First-principles data

## C15 TiCo2 (space group Fd-3m), Al-for-Ti substitution, on 1 of 8 sublattice sites
r²SCAN results
density of states within about 0.4 eV of the Fermi energy: 1.330 states/eV per atom